Calculated properties

Calculations on BaPdAs2 (space group No. 63) with r2SCAN (remark: has imaginary modes; without LO-TO splitting) yield a highest-frequency Γ mode without LO–TO splitting of 191 cm-1. With r2SCAN, we obtain for WO3 (space group Pm-3m) (remark: has imaginary modes; without LO-TO splitting) a highest-frequency Γ mode without LO–TO splitting of 576 cm-1. With r2SCAN, we obtain for MgP2 (space group No. 33) (remark: without LO-TO splitting) a highest-frequency Γ mode without LO–TO splitting of 467 cm-1. Calculations on C3H8ON2 (space group No. 43) with r²SCAN+rVV10 (remark: without LO-TO splitting) yield a highest-frequency Γ mode without LO–TO splitting of 3429 cm-1.